* iridium (Ir) (Fm-3m), under uniaxial strain perpendicular to (111), in-plane lattice parameters fixed: r²SCAN smallest Christoffel matrix eigenvalue ρv² over all directions at 6% tensile strain 130.5 GPa
* RuAl (Pm-3m), under a constant hydrostatic tension of 2 GPa, in shear on (110) along [001], other stresses relaxed, stress and strain counted from the hydrostatic state: r²SCAN (remark: run without spin, though a magnetic state lies lower at the highest stress) effective elastic constant of the slowest sound wave at shear strain γ = 14% 55.7 GPa, effective elastic constant of the slowest sound wave at shear strain γ = 17.5% 37.6 GPa
* TiN (Fm-3m), in shear on (110) along [001], other stresses relaxed: r²SCAN (remark: past the first instability in r2SCAN) effective elastic constant of the slowest sound wave at shear strain γ = 31.5% 10.2 GPa, effective elastic constant of the slowest sound wave at shear strain γ = 35% -14.9 GPa
* Ta (Im-3m), in uniaxial strain normal to (100), lateral lattice held: r²SCAN smallest Christoffel matrix eigenvalue ρv² over all directions at 18% tensile strain 2.0 GPa
* Al2O3 (R-3c), corundum-type structure, in hydrostatic tension: r²SCAN (remark: past the first instability in r2SCAN) lowest acoustic tensor eigenvalue ρv² at 10% average linear strain -12.1 GPa
* copper (Cu) (Fm-3m), biaxial tension, ε_xx = ε_yy, σ_zz = 0, z ⊥ (111): r²SCAN smallest elastic wave modulus when biaxially strained by 8% 7.1 GPa, smallest elastic wave modulus when biaxially strained by 10% 2.6 GPa
* ruthenium (Ru) (P6_3/mmc), biaxial tension, ε_xx = ε_yy, σ_zz = 0, z ⊥ (10-10): r²SCAN smallest elastic wave modulus when biaxially strained by 4% 140.4 GPa
* molybdenum disilicide (MoSi2) (I4/mmm), C11b, uniaxial strain ⊥ (110), transverse lattice vectors fixed: r²SCAN smallest Christoffel matrix eigenvalue ρv² over all directions at 6% tensile strain 128.6 GPa, smallest Christoffel matrix eigenvalue ρv² over all directions at 9% tensile strain 114.6 GPa